{"compound": "hydroxylated rutile SnO2(110), with 4.7 terminal OH and 4.7 bridging OH per nm²", "system": "reaction O-H* + GaCl3 → O-GaCl2* + HCl (first ligand exchange), 1.29 nm² cell", "method": "r2SCAN+rVV10", "remark": "sensitive to the slab's thickness", "R(H-Cl) in the transition-state geometry, new bond [angstrom]": 1.47, "R(Ga-O) in the transition-state geometry, new bond [angstrom]": 1.85, "transition-state interatomic distance of the O–H bond broken in the reaction [angstrom]": 1.30, "transition-state interatomic distance of the Ga–Cl bond broken in the reaction [angstrom]": 2.87, "lower bound on the imaginary frequency of the transition state [cm-1]": 374}
{"compound": "Ge(100)-(2×1) with H-Ge-Ge-H surface dimers", "system": "reaction Ge-H* + ZrCl4 → Ge-ZrCl3* + HCl (ligand exchange on a hydrogen-ended surface), surface supercell of 1.28 nm²", "method": "r2SCAN+rVV10", "R(H-Cl) in the transition-state geometry, new bond [angstrom]": 1.40, "R(Zr-Ge) in the transition-state geometry, new bond [angstrom]": 2.81, "transition-state interatomic distance of the Ge–H bond broken in the reaction [angstrom]": 2.12, "transition-state interatomic distance of the Zr–Cl bond broken in the reaction [angstrom]": 2.75, "lower bound on the imaginary frequency of the transition state [cm-1]": 194}